{"compound": "Hf2TiPd2Ni2Sb4", "space_group": "Pm", "system": "at 4 GPa", "method": "r²SCAN-L", "density of states within about 0.4 eV of the Fermi level [states/eV per atom]": 0.384}
{"compound": "CaMg5AlGa", "space_group": "C2/c", "method": "OFR2", "energy of formation [eV per atom]": -0.12}
{"compound": "Ru2RhNiAl4", "space_group": "P4mm", "method": "r²SCAN+rVV10", "volume [Å³ per atom]": 12.8}
{"compound": "WMoS4", "space_group": "Cmm2", "method": "rev-vdW-DF2", "energy of formation [eV per atom]": -1.00}